Calculated properties

| crystal | space group | case | method | result |
|---|---|---|---|---|
| orthorhombic CsLuO6Ti2 | Amm2 | - | r2SCAN | longest distance from Cs to its first shell of neighbours 3.098 Å |
| monoclinic BaCs | C2/m | uniaxial strain ∥ [010]: -0.5% | PBEsol | longest distance from Cs to its first shell of neighbours 5.143 Å; mean transverse strain 0.137 % |
| orthorhombic Cs2I2Ni3P2 | Fmm2 | under an applied pressure of 0.5 GPa | PBEsol | longest distance from Cs to its first shell of neighbours 3.814 Å; change in volume -3.469 % |
| orthorhombic CsCu2I3 | Cmcm | +2.25% isotropic strain within the (010) plane | r2SCAN | longest distance from Cs to its first shell of neighbours 4.125 Å |